Computed values

| Compound | Space group | Functional | Median phonon energy weighted by contribution to the resistivity at 77 K [meV] |
|---|---|---|---|
| Ca$_{2}$Ni$_{2}$Zn$_{3}$ | C2/m | DFT (r2SCAN) | 13 |